DFT results

rev-vdW-DF2 predicts that the Si3H8* → SiH3SiH2* + SiH3* step on Si-terminated CoSi2(111) already holding 6.3 CH2CHCH2* per nm² (simulation cell of 1.12 nm² in the surface plane) (remark: not checked against measurements; the surface itself rearranges; the layer rearranges into a higher form than its reference, and a lower one may exist; the search may have missed a lower arrangement of the layer) has a surface reaction energy ΔE, each adsorbate in its own cell of 1.39 eV. optB88-vdW//rev-vdW-DF2 gives the reaction Al(CH3CH(CH2)CH3)(Cp)* → Al(CH3CH(CH2)CH3)* + (Cp)* on Al/Cu-terminated θ-CuAl2(101) (remark: this method puts whole depositions too far uphill) a surface reaction energy ΔE, each adsorbate in its own cell of -0.03 eV.